DFT results

TM gives CuGa₂PSeS [C222₁] an energy of mixing from CuGa2PSe2 and CuGa2PS2 in the I-4m2 structure of -0.965 meV/atom.